DFT results

HfNb3O8 [Immm], -2.4% biaxial strain in the (001) plane, other dimensions held / PBE / computed band gap E_g 0.00 eV
tetragonal LiKHI [P4mm], ε_biax = +1.5% in the (100) plane / GW (G₀W₀@PBE) / computed band gap E_g 5.59 eV
tetragonal Mo2CuLaO6 [P4/mmm] / HSEsol / computed band gap E_g 0.00 eV
orthorhombic PtFe5Mn2 [Amm2] / revPBE / computed band gap E_g 0.00 eV